Simulation summary

Ga3AuYb4 in No. 229 | r2SCAN+rVV10 | magnetic moment: 0.0 μB per atom
La2C2Te in No. 63 | r2SCAN+rVV10 | volume: 24 Å³ per atom
Ta3K2Se6 in No. 189 | DFT-PBE | volume: 25 Å³ per atom
NbC on twelve Al–N bilayers on −1%-strained GaN with In in plane 5 of the channel | PBE (remark: planes in order from the GaN) | sheet density: 21.0 10¹²/cm² | mean barrier height: 2.01 eV | least buckling of a nitride plane: 0.59 Å | depth of the electron gas: 10.1 Å | subband splitting: 0.921 eV
Be3Co in No. 221 | DFT-PBE | magnetic moment: 0.0 μB per atom
Sn3PtPd2 in No. 63 | DFT-r2SCAN | magnetic moment: 0.0 μB per atom
Si: the Si(001) surface with 1 Hf, 1 N and 1 H added, and 1 Si removed, structure fcfe20 | PBEsol | energy from the start: -1.43 eV
MoN on nitride planes Al·Al·Al·Al·Al·Ga·Ga·Ga on GaN at −1.2% strain, In in channel plane 4 | PBE (remark: planes in order from the GaN) | sheet density: 16.6 10¹²/cm² | least buckling of a nitride plane: 0.60 Å | depth of the electron gas: 8.09 Å | subband splitting: 1.09 eV
In3Ag2PdY3 in No. 189 | DFT-r2SCAN | magnetic moment: 0.0 μB per atom
YNaCl4 in No. 143 | r2SCAN+rVV10 | density: 3.23 g/cm³ | energy above competing phases: 20 meV/atom | cohesive energy: 4.29 eV/atom
Zn2HgF6 in No. 60 | r2SCAN+rVV10 | volume: 12 Å³ per atom
4H-B2AsP with a thickness of 20 µm and a doping density of 4 × 10^15 cm^-3 | DFT-PBEsol | energy above the binaries: 24.9 meV per atom
Ir4AcLu3 in No. 123 | DFT-r2SCAN | volume: 20 Å³ per atom
CdBr2 in No. 122 | r2SCAN+rVV10 | density: 4.63 g/cm³ | energy above competing phases: 90 meV/atom | cohesive energy: 2.39 eV/atom; vs measured: CdBr2 (C19, R-3m): density = 5.192 g/cm³; CdBr2 (R-3m): cohesive energy = 2.27 eV per atom
RuNiNdP2 in No. 129 | DFT-r2SCAN | density: 7.81 g/cm³ | energy above competing phases: -7 meV/atom | states at Fermi level: 0.51 per eV per atom
Cu2Pb3Si2S8 in No. 5 | r2SCAN+rVV10 | volume: 23 Å³ per atom